Calculated properties

RuRh in P4/mmm by PBEsol (remark: doubtful) => alloy formation energy referenced to the Fm-3m phases of rhodium and ruthenium 3.642 meV/atom